Computed values

Within RPBE, Mg diffusion along the coincidence interface of Ru(0001) with Ti-terminated TiN(111) (matched at 16:13 surface cells, rotated by 13.9°, TiN strained by 0.3% and 0.3%) (remark: the same calculation in r2SCAN missed its lab check; an idealized interface) is found to have a migration barrier of the Mg_Ru–V_Ru complex in the [2-1-10] direction of 2.19 eV and a migration barrier of the Mg_Ru–V_Ru complex in the [01-10] direction of 2.19 eV.